Simulation summary

orthorhombic cupric telluride / HSE06 / calculated energy gap 0.00 eV
Cs2Mn3Se4 (Ibam) / r²SCAN+rVV10 / E_f -1.23 eV atom⁻¹